DFT results

TaTe4V [#10]; GGA-PBEsol; mean atomic volume 25.2 Å³/atom